two-atom system of uncharged P and Kr in free space, lowest state found, referenced to the free atoms
functional: scalar-relativistic MP2
remark: not checked against measurements
interatomic potential energy U(r) at r = 1.1 Å: 78.26 eV
interatomic potential energy U(r) at r = 1.2 Å: 52.89 eV
interatomic potential energy U(r) at r = 1.3 Å: 35.60 eV
interatomic potential energy U(r) at r = 1.4 Å: 24.01 eV
interatomic potential energy U(r) at r = 1.5 Å: 16.32 eV
interatomic potential energy U(r) at r = 1.6 Å: 11.24 eV

two-atom system of uncharged C and Br in free space, lowest state found, referenced to the free atoms
functional: scalar-relativistic ωB97M-V
remark: not checked against measurements
interatomic potential energy U(r) at r = 0.9 Å: 63.39 eV
interatomic potential energy U(r) at r = 1 Å: 37.13 eV
interatomic potential energy U(r) at r = 1.1 Å: 20.55 eV
interatomic potential energy U(r) at r = 1.2 Å: 10.29 eV
interatomic potential energy U(r) at r = 1.3 Å: 4.078 eV
interatomic potential energy U(r) at r = 1.4 Å: 0.399 eV

two-atom system of uncharged C and Rb in free space, lowest state found, referenced to the free atoms
functional: scalar-relativistic LDA
remark: not checked against measurements
interatomic potential energy U(r) at r = 1.5 Å: 3.577 eV
interatomic potential energy U(r) at r = 1.6 Å: 1.980 eV
interatomic potential energy U(r) at r = 1.8 Å: 0.182 eV
interatomic potential energy U(r) at r = 2 Å: -1.320 eV
interatomic potential energy U(r) at r = 2.2 Å: -2.210 eV

two-atom system of uncharged Cu and Br in free space, lowest state found, referenced to the free atoms
functional: scalar-relativistic MP2
remark: not checked against measurements
interatomic potential energy U(r) at r = 0.25 Å: 10339.3 eV
interatomic potential energy U(r) at r = 0.8 Å: 294.5 eV
interatomic potential energy U(r) at r = 0.9 Å: 168.5 eV
interatomic potential energy U(r) at r = 1 Å: 99.66 eV
interatomic potential energy U(r) at r = 1.1 Å: 60.18 eV
interatomic potential energy U(r) at r = 1.2 Å: 36.35 eV

two-atom system of uncharged O and In in free space, lowest state found, referenced to the free atoms
functional: scalar-relativistic PBE0
remark: not checked against measurements
interatomic potential energy U(r) at r = 0.5 Å: 799.5 eV
interatomic potential energy U(r) at r = 0.6 Å: 443.1 eV
interatomic potential energy U(r) at r = 0.7 Å: 257.1 eV
interatomic potential energy U(r) at r = 0.8 Å: 155.0 eV
interatomic potential energy U(r) at r = 0.9 Å: 95.87 eV
interatomic potential energy U(r) at r = 1 Å: 59.93 eV

an isolated pair of neutral Mn and Lu atoms, lowest electronic state found, relative to the separate atoms
functional: scalar-relativistic r2SCAN
remark: not checked against measurements
interatomic potential energy U(r) at r = 1.3 Å: 24.58 eV
interatomic potential energy U(r) at r = 1.4 Å: 14.57 eV
interatomic potential energy U(r) at r = 1.5 Å: 8.340 eV
interatomic potential energy U(r) at r = 1.6 Å: 4.676 eV
interatomic potential energy U(r) at r = 1.8 Å: 1.353 eV
interatomic potential energy U(r) at r = 2 Å: -0.083 eV

two-atom system of uncharged Co and Ba in free space, lowest state found, referenced to the free atoms
functional: scalar-relativistic ωB97M-V
remark: not checked against measurements
interatomic potential energy U(r) at r = 0.3 Å: 9136.1 eV
interatomic potential energy U(r) at r = 0.35 Å: 6134.6 eV
interatomic potential energy U(r) at r = 0.4 Å: 4302.7 eV
interatomic potential energy U(r) at r = 0.45 Å: 3045.7 eV
interatomic potential energy U(r) at r = 0.5 Å: 2169.2 eV
interatomic potential energy U(r) at r = 0.6 Å: 1177.0 eV

an isolated pair of neutral He and Sc atoms, lowest electronic state found, relative to the separate atoms
functional: scalar-relativistic PBE0
remark: not checked against measurements
interatomic potential energy U(r) at r = 0.6 Å: 78.79 eV
interatomic potential energy U(r) at r = 0.7 Å: 50.88 eV
interatomic potential energy U(r) at r = 0.8 Å: 34.16 eV
interatomic potential energy U(r) at r = 0.9 Å: 23.21 eV
interatomic potential energy U(r) at r = 1 Å: 15.68 eV
interatomic potential energy U(r) at r = 1.1 Å: 10.47 eV

two-atom system of uncharged Ni and Sn in free space, lowest state found, referenced to the free atoms
functional: scalar-relativistic LDA
remark: not checked against measurements
interatomic potential energy U(r) at r = 1.3 Å: 35.50 eV
interatomic potential energy U(r) at r = 1.4 Å: 21.03 eV
interatomic potential energy U(r) at r = 1.5 Å: 11.48 eV
interatomic potential energy U(r) at r = 1.6 Å: 5.332 eV
interatomic potential energy U(r) at r = 1.8 Å: -1.063 eV
interatomic potential energy U(r) at r = 2 Å: -3.447 eV

two-atom system of uncharged S and Sr in free space, lowest state found, referenced to the free atoms
functional: scalar-relativistic LDA
remark: not checked against measurements
interatomic potential energy U(r) at r = 1.1 Å: 78.60 eV
interatomic potential energy U(r) at r = 1.2 Å: 51.01 eV
interatomic potential energy U(r) at r = 1.3 Å: 33.23 eV
interatomic potential energy U(r) at r = 1.4 Å: 21.98 eV
interatomic potential energy U(r) at r = 1.5 Å: 14.21 eV
interatomic potential energy U(r) at r = 1.6 Å: 8.676 eV

two-atom system of uncharged Be and C in free space, lowest state found, referenced to the free atoms
functional: scalar-relativistic CCSD(T)
remark: not checked against measurements
interatomic potential energy U(r) at r = 0.25 Å: 426.5 eV
interatomic potential energy U(r) at r = 0.3 Å: 284.7 eV
interatomic potential energy U(r) at r = 0.35 Å: 196.8 eV
interatomic potential energy U(r) at r = 0.4 Å: 140.5 eV
interatomic potential energy U(r) at r = 0.45 Å: 103.5 eV
interatomic potential energy U(r) at r = 0.5 Å: 78.57 eV

two-atom system of uncharged Ar and Rb in free space, lowest state found, referenced to the free atoms
functional: scalar-relativistic ωB97M-V
remark: not checked against measurements
interatomic potential energy U(r) at r = 0.5 Å: 1268.5 eV
interatomic potential energy U(r) at r = 0.6 Å: 729.1 eV
interatomic potential energy U(r) at r = 0.7 Å: 459.8 eV
interatomic potential energy U(r) at r = 0.8 Å: 305.8 eV
interatomic potential energy U(r) at r = 0.9 Å: 207.4 eV
interatomic potential energy U(r) at r = 1 Å: 141.2 eV

two-atom system of uncharged F and La in free space, lowest state found, referenced to the free atoms
functional: scalar-relativistic LDA
remark: not checked against measurements
interatomic potential energy U(r) at r = 0.2 Å: 8995.8 eV
interatomic potential energy U(r) at r = 0.25 Å: 5520.7 eV
interatomic potential energy U(r) at r = 0.3 Å: 3647.3 eV
interatomic potential energy U(r) at r = 0.4 Å: 1788.1 eV
interatomic potential energy U(r) at r = 0.45 Å: 1283.7 eV
interatomic potential energy U(r) at r = 0.5 Å: 941.1 eV

two-atom system of uncharged Ne and Co in free space, lowest state found, referenced to the free atoms
functional: scalar-relativistic r2SCAN
remark: not checked against measurements; r2SCAN's free Co atom has a configuration that isn't the lowest in CCSD(T)
interatomic potential energy U(r) at r = 1.3 Å: 9.721 eV
interatomic potential energy U(r) at r = 1.4 Å: 6.034 eV
interatomic potential energy U(r) at r = 1.5 Å: 3.822 eV
interatomic potential energy U(r) at r = 1.6 Å: 2.359 eV
interatomic potential energy U(r) at r = 1.8 Å: 0.940 eV
interatomic potential energy U(r) at r = 2 Å: 0.404 eV

two-atom system of uncharged Rb and Tc in free space, lowest state found, referenced to the free atoms
functional: scalar-relativistic ωB97M-V
remark: not checked against measurements
interatomic potential energy U(r) at r = 1.4 Å: 35.13 eV
interatomic potential energy U(r) at r = 1.5 Å: 23.05 eV
interatomic potential energy U(r) at r = 1.6 Å: 14.84 eV
interatomic potential energy U(r) at r = 1.8 Å: 5.970 eV
interatomic potential energy U(r) at r = 2 Å: 2.423 eV
interatomic potential energy U(r) at r = 2.2 Å: 1.178 eV

two-atom system of uncharged Na and Ge in free space, lowest state found, referenced to the free atoms
functional: scalar-relativistic CCSD(T)
remark: not checked against measurements
interatomic potential energy U(r) at r = 0.45 Å: 959.7 eV
interatomic potential energy U(r) at r = 0.5 Å: 707.5 eV
interatomic potential energy U(r) at r = 0.6 Å: 414.7 eV
interatomic potential energy U(r) at r = 0.7 Å: 252.6 eV
interatomic potential energy U(r) at r = 0.8 Å: 150.8 eV
interatomic potential energy U(r) at r = 0.9 Å: 90.97 eV

free pair of neutral rhenium atoms, lowest state found, referenced to the free atoms
functional: scalar-relativistic r2SCAN
remark: not checked against measurements; lacks spin-orbit coupling, which matters here
interatomic potential energy U(r) at r = 1.1 Å: 164.6 eV
interatomic potential energy U(r) at r = 1.2 Å: 97.96 eV
interatomic potential energy U(r) at r = 1.3 Å: 57.07 eV
interatomic potential energy U(r) at r = 1.4 Å: 31.78 eV
interatomic potential energy U(r) at r = 1.5 Å: 16.38 eV
interatomic potential energy U(r) at r = 1.6 Å: 7.191 eV

an isolated pair of neutral Zn and Mo atoms, lowest electronic state found, relative to the separate atoms
functional: scalar-relativistic PBE0
remark: not checked against measurements
interatomic potential energy U(r) at r = 0.7 Å: 580.1 eV
interatomic potential energy U(r) at r = 0.8 Å: 339.4 eV
interatomic potential energy U(r) at r = 0.9 Å: 209.1 eV
interatomic potential energy U(r) at r = 1 Å: 133.2 eV
interatomic potential energy U(r) at r = 1.1 Å: 86.28 eV
interatomic potential energy U(r) at r = 1.2 Å: 56.43 eV

two-atom system of uncharged Ru and Re in free space, lowest state found, referenced to the free atoms
functional: scalar-relativistic Hartree-Fock
remark: not checked against measurements; lacks spin-orbit coupling, which matters here
interatomic potential energy U(r) at r = 1.8 Å: 6.912 eV
interatomic potential energy U(r) at r = 2 Å: 3.774 eV

two-atom system of uncharged Ne and Br in free space, lowest state found, referenced to the free atoms
functional: scalar-relativistic LDA
remark: not checked against measurements
interatomic potential energy U(r) at r = 1.6 Å: 5.084 eV
interatomic potential energy U(r) at r = 1.8 Å: 2.218 eV
interatomic potential energy U(r) at r = 2 Å: 0.878 eV
interatomic potential energy U(r) at r = 2.2 Å: 0.292 eV
interatomic potential energy U(r) at r = 2.4 Å: 0.055 eV
interatomic potential energy U(r) at r = 2.6 Å: -0.029 eV

two-atom system of uncharged Y and Pd in free space, lowest state found, referenced to the free atoms
functional: scalar-relativistic MP2
remark: not checked against measurements
interatomic potential energy U(r) at r = 0.3 Å: 10674.2 eV
interatomic potential energy U(r) at r = 0.45 Å: 3611.5 eV
interatomic potential energy U(r) at r = 0.5 Å: 2610.6 eV
interatomic potential energy U(r) at r = 0.6 Å: 1479.9 eV
interatomic potential energy U(r) at r = 0.7 Å: 887.3 eV
interatomic potential energy U(r) at r = 0.8 Å: 532.4 eV

two-atom system of uncharged Sc and Sr in free space, lowest state found, referenced to the free atoms
functional: scalar-relativistic r2SCAN
remark: not checked against measurements
interatomic potential energy U(r) at r = 2 Å: 2.989 eV
interatomic potential energy U(r) at r = 2.2 Å: 1.426 eV
interatomic potential energy U(r) at r = 2.4 Å: 0.630 eV
interatomic potential energy U(r) at r = 2.6 Å: 0.102 eV
interatomic potential energy U(r) at r = 2.8 Å: -0.310 eV
interatomic potential energy U(r) at r = 3 Å: -0.508 eV

an isolated pair of neutral H and Mo atoms, lowest electronic state found, relative to the separate atoms
functional: scalar-relativistic MP2
remark: not checked against measurements
interatomic potential energy U(r) at r = 0.7 Å: 36.84 eV
interatomic potential energy U(r) at r = 0.8 Å: 21.73 eV
interatomic potential energy U(r) at r = 0.9 Å: 12.66 eV
interatomic potential energy U(r) at r = 1 Å: 6.981 eV
interatomic potential energy U(r) at r = 1.1 Å: 3.346 eV
interatomic potential energy U(r) at r = 1.2 Å: 1.011 eV

two-atom system of uncharged Na and Ta in free space, lowest state found, referenced to the free atoms
functional: scalar-relativistic r2SCAN
remark: not checked against measurements
interatomic potential energy U(r) at r = 0.6 Å: 634.3 eV
interatomic potential energy U(r) at r = 0.7 Å: 362.1 eV
interatomic potential energy U(r) at r = 0.8 Å: 219.5 eV

an isolated pair of neutral H and V atoms, lowest electronic state found, relative to the separate atoms
functional: scalar-relativistic Hartree-Fock
remark: not checked against measurements
interatomic potential energy U(r) at r = 1.2 Å: 1.356 eV
interatomic potential energy U(r) at r = 1.3 Å: 0.090 eV

two-atom system of uncharged Mg and Sc in free space, lowest state found, referenced to the free atoms
functional: scalar-relativistic PBE0
remark: not checked against measurements
interatomic potential energy U(r) at r = 0.15 Å: 9020.8 eV
interatomic potential energy U(r) at r = 0.2 Å: 5179.2 eV
interatomic potential energy U(r) at r = 0.25 Å: 3247.4 eV
interatomic potential energy U(r) at r = 0.3 Å: 2198.3 eV
interatomic potential energy U(r) at r = 0.35 Å: 1577.8 eV
interatomic potential energy U(r) at r = 0.4 Å: 1132.6 eV

two-atom system of uncharged Kr and Pd in free space, lowest state found, referenced to the free atoms
functional: scalar-relativistic LDA
remark: not checked against measurements
interatomic potential energy U(r) at r = 2.2 Å: -0.522 eV
interatomic potential energy U(r) at r = 2.4 Å: -0.704 eV

two-atom system of uncharged Co and Mo in free space, lowest state found, referenced to the free atoms
functional: scalar-relativistic Hartree-Fock
remark: not checked against measurements
interatomic potential energy U(r) at r = 0.25 Å: 11477.9 eV
interatomic potential energy U(r) at r = 0.3 Å: 7402.0 eV
interatomic potential energy U(r) at r = 0.35 Å: 4954.0 eV
interatomic potential energy U(r) at r = 0.4 Å: 3454.5 eV
interatomic potential energy U(r) at r = 0.45 Å: 2462.8 eV
interatomic potential energy U(r) at r = 0.5 Å: 1800.3 eV

an isolated pair of neutral P and Br atoms, lowest electronic state found, relative to the separate atoms
functional: scalar-relativistic Hartree-Fock
remark: not checked against measurements
interatomic potential energy U(r) at r = 0.2 Å: 9885.2 eV
interatomic potential energy U(r) at r = 0.25 Å: 6124.1 eV
interatomic potential energy U(r) at r = 0.3 Å: 3972.7 eV
interatomic potential energy U(r) at r = 0.35 Å: 2708.0 eV
interatomic potential energy U(r) at r = 0.4 Å: 1933.4 eV
interatomic potential energy U(r) at r = 0.45 Å: 1433.1 eV

an isolated pair of neutral V and Pt atoms, lowest electronic state found, relative to the separate atoms
functional: scalar-relativistic CCSD(T)
remark: not checked against measurements; lacks spin-orbit coupling, which matters here; less sure, as one determinant describes the pair poorly
interatomic potential energy U(r) at r = 1.8 Å: -2.087 eV

two-atom system of uncharged P and Pd in free space, lowest state found, referenced to the free atoms
functional: scalar-relativistic Hartree-Fock
remark: not checked against measurements
interatomic potential energy U(r) at r = 0.25 Å: 7494.0 eV
interatomic potential energy U(r) at r = 0.3 Å: 4959.9 eV
interatomic potential energy U(r) at r = 0.35 Å: 3457.1 eV
interatomic potential energy U(r) at r = 0.4 Å: 2430.9 eV
interatomic potential energy U(r) at r = 0.45 Å: 1737.7 eV
interatomic potential energy U(r) at r = 0.5 Å: 1274.7 eV

an isolated pair of neutral Nb and Re atoms, lowest electronic state found, relative to the separate atoms
functional: scalar-relativistic LDA
remark: not checked against measurements
interatomic potential energy U(r) at r = 0.35 Å: 10287.8 eV
interatomic potential energy U(r) at r = 0.4 Å: 7054.6 eV
interatomic potential energy U(r) at r = 0.45 Å: 4936.8 eV
interatomic potential energy U(r) at r = 0.5 Å: 3476.8 eV
interatomic potential energy U(r) at r = 0.6 Å: 1839.3 eV
interatomic potential energy U(r) at r = 0.7 Å: 1048.9 eV